formula, case, method, remark, result
a-InZnO (In:Zn = 1:1), "Zn atom (bonded to 4 O; 3.59 Å from the defect) at an O vacancy (charge +2; the missing O was bonded to 1 In and 2 Zn; nearest metals Zn at 2.0 Å, Zn at 2.1 Å, In at 2.2 Å, Zn at 3.4 Å and Zn at 3.6 Å)", LAK on r²SCAN geometries, such values missed their lab check; a learned potential made the glass, C_Q(⁶⁷Zn) -18.9 MHz
amorphous oxide with a metal composition of In:Ga:Zn = 1:1:4, "Zn atom (bonded to 4 O; 3.79 Å from the defect) at an O vacancy holding two H (charge +2; as one H on metal and a hydroxyl; the missing O was bonded to 1 In, 1 Ga and 2 Zn; nearest metals Ga at 1.9 Å, Zn at 2.0 Å, In at 2.6 Å, Ga at 3.3 Å and Zn at 3.5 Å)", LAK on r²SCAN geometries, such values missed their lab check; a learned potential made the glass; the structure isn't a minimum in HSE06, C_Q(⁶⁷Zn) 15.2 MHz
a-GaZnO (Ga:Zn = 1:5), "Zn atom (bonded to 4 O; 3.22 Å from the defect) at interstitial H (charge -1; as H on metal; nearest metals Zn at 1.7 Å, Ga at 1.8 Å, Zn at 2.2 Å, Zn at 3.0 Å and Zn at 3.1 Å)", HSE06 on r²SCAN geometries, such values missed their lab check; a learned potential made the glass; usually not the lowest form at this charge, C_Q(⁶⁷Zn) -23.8 MHz
amorphous oxide with a metal composition of In:Ga:Zn = 2:1:3, "Zn atom (bonded to 4 O; 3.92 Å from the defect) at interstitial H (charge -1; as H on metal; nearest metals In at 1.9 Å, In at 2.0 Å, In at 3.0 Å, Zn at 3.5 Å and Zn at 3.6 Å)", HSE06 on r²SCAN geometries, such values missed their lab check; a learned potential made the glass; usually not the lowest form at this charge; includes a lasting rearrangement of the glass, C_Q(⁶⁷Zn) 20.8 MHz
a-InZnO (In:Zn = 2:1), "Zn atom (bonded to 4 O; 3.02 Å from the defect) at an O vacancy (charge +2; the missing O was bonded to 2 In and 1 Zn; nearest metals In at 2.1 Å, Zn at 2.4 Å, In at 3.0 Å, Zn at 3.0 Å and In at 3.2 Å)", HSE06 on r²SCAN geometries, such values missed their lab check; a learned potential made the glass; includes a lasting rearrangement of the glass, C_Q(⁶⁷Zn) 27.0 MHz
amorphous oxide with a metal composition of In:Ga:Zn = 1:4:1, "Zn atom (bonded to 5 O; 2.54 Å from the defect) at an O vacancy (charge 0; the missing O was bonded to 3 Ga and 1 Zn; nearest metals Ga at 1.4 Å, Ga at 1.8 Å, Ga at 2.4 Å, Zn at 2.5 Å and Ga at 3.7 Å)", r²SCAN, such values missed their lab check; a learned potential made the glass, C_Q(⁶⁷Zn) -31.0 MHz; electric-field-gradient (EFG) asymmetry η 0.84
amorphous oxide with a metal composition of In:Ga:Zn = 5:1:6, "Zn atom (bonded to 4 O at 1.93 to 2.12 Å), defect-free, quenched sample 6", LAK on r²SCAN geometries, such values missed their lab check; a learned potential made the glass, C_Q(⁶⁷Zn) 23.4 MHz
a-InZnO (In:Zn = 1:5), "Zn atom (bonded to 4 O; 3.58 Å from the defect) at an O vacancy holding one H (charge +1; as H on metal; the missing O was bonded to 2 In and 2 Zn; nearest metals Zn at 1.9 Å, In at 2.2 Å, In at 2.4 Å, Zn at 2.7 Å and Zn at 3.6 Å)", LAK on r²SCAN geometries, such values missed their lab check; a learned potential made the glass, C_Q(⁶⁷Zn) 15.9 MHz
amorphous oxide with a metal composition of In:Ga:Zn = 4:1:1, "Zn atom (bonded to 5 O; 2.45 Å from the defect) at interstitial H (charge -1; as a hydroxyl; nearest metals Zn at 2.5 Å, In at 2.5 Å, In at 2.7 Å, In at 2.8 Å and In at 3.0 Å)", r²SCAN, "such values missed their lab check; a learned potential made the glass; metals trap two of the electrons, and in HSE06 such forms are almost never as stable as charge +1; includes a lasting rearrangement of the glass", C_Q(⁶⁷Zn) 18.2 MHz; electric-field-gradient (EFG) asymmetry η 0.49
amorphous oxide with a metal composition of In:Ga:Zn = 1:3:2, "Zn atom (bonded to 4 O at 1.90 to 2.10 Å), defect-free, quenched sample 6", LAK on r²SCAN geometries, such values missed their lab check; a learned potential made the glass, C_Q(⁶⁷Zn) 25.2 MHz
amorphous Ga-Zn oxide (Ga:Zn = 1:1), "Zn atom (bonded to 5 O at 1.97 to 2.48 Å), defect-free, quenched sample 7", LAK on r²SCAN geometries, "such values missed their lab check; a learned potential made the glass; the sign means little, as η is near 1", C_Q(⁶⁷Zn) 14.9 MHz
amorphous oxide with a metal composition of In:Ga:Zn = 2:3:1, "Zn atom (bonded to 4 O; 2.87 Å from the defect) at interstitial H (charge -1; as H on metal; nearest metals Ga at 1.7 Å, In at 2.2 Å, Ga at 2.8 Å, Zn at 2.9 Å and In at 3.0 Å)", HSE06 on r²SCAN geometries, such values missed their lab check; a learned potential made the glass; usually not the lowest form at this charge; includes a lasting rearrangement of the glass, C_Q(⁶⁷Zn) 17.9 MHz